| Crystal | Space group | Method | Result |
|---|---|---|---|
| Si2CGe | Fmm2 | r²SCAN | average volume per atom 16 Å3/atom |
| TiV5 | P2/m | r²SCAN | computed band-gap energy 0.0 eV |